{"formula": "NbSbF10", "sg": "P-1", "xc": "r2SCAN+rVV10", "B/G": 1.64, "longitudinal wave speed cL [km s⁻¹]": 2.64, "transverse acoustic velocity [km s⁻¹]": 1.53, "average sound velocity [km s⁻¹]": 1.69, "θ_Debye [K]": 208, "κ_min [W/mK]": 0.54}
{"formula": "Hf3Cu4Zn2", "sg": "C2/m", "xc": "r2SCAN meta-GGA", "remark": "metallic, and in good metals electrons carry most of the heat", "B/G": 3.22, "longitudinal wave speed cL [km s⁻¹]": 3.87, "transverse acoustic velocity [km s⁻¹]": 1.81, "average sound velocity [km s⁻¹]": 2.04, "θ_Debye [K]": 245, "κ_min [W/mK]": 0.68}
{"formula": "La2Y7", "sg": "P-31m", "xc": "r2SCAN meta-GGA", "remark": "metallic, and in good metals electrons carry most of the heat", "B/G": 1.61, "longitudinal wave speed cL [km s⁻¹]": 3.59, "transverse acoustic velocity [km s⁻¹]": 2.10, "average sound velocity [km s⁻¹]": 2.32, "θ_Debye [K]": 212, "κ_min [W/mK]": 0.41}
{"formula": "La12ScAl3", "sg": "P4/mmm", "xc": "r2SCAN meta-GGA", "remark": "metallic, and in good metals electrons carry most of the heat", "B/G": 1.75, "longitudinal wave speed cL [km s⁻¹]": 3.32, "transverse acoustic velocity [km s⁻¹]": 1.89, "average sound velocity [km s⁻¹]": 2.10, "θ_Debye [K]": 198, "κ_min [W/mK]": 0.39}
{"formula": "Nb4MnRh5", "sg": "P4/mmm", "xc": "r2SCAN meta-GGA", "remark": "metallic, and in good metals electrons carry most of the heat", "B/G": 2.72, "longitudinal wave speed cL [km s⁻¹]": 5.64, "transverse acoustic velocity [km s⁻¹]": 2.80, "average sound velocity [km s⁻¹]": 3.14, "θ_Debye [K]": 377, "κ_min [W/mK]": 1.0}
{"formula": "FeCo5Al6", "sg": "Cmmm", "xc": "r2SCAN meta-GGA", "remark": "metallic, and in good metals electrons carry most of the heat", "B/G": 1.34, "longitudinal wave speed cL [km s⁻¹]": 7.90, "transverse acoustic velocity [km s⁻¹]": 4.83, "average sound velocity [km s⁻¹]": 5.33, "θ_Debye [K]": 708, "κ_min [W/mK]": 1.9}
{"formula": "CaMg3Al8", "sg": "P3m1", "xc": "r2SCAN meta-GGA", "remark": "metallic, and in good metals electrons carry most of the heat", "B/G": 2.18, "longitudinal wave speed cL [km s⁻¹]": 6.67, "transverse acoustic velocity [km s⁻¹]": 3.56, "average sound velocity [km s⁻¹]": 3.97, "θ_Debye [K]": 443, "κ_min [W/mK]": 1.1}
{"formula": "NiGaO3", "sg": "P-1", "xc": "r2SCAN+U", "B/G": 2.17, "longitudinal wave speed cL [km s⁻¹]": 7.39, "transverse acoustic velocity [km s⁻¹]": 3.95, "average sound velocity [km s⁻¹]": 4.41, "θ_Debye [K]": 621, "κ_min [W/mK]": 1.9}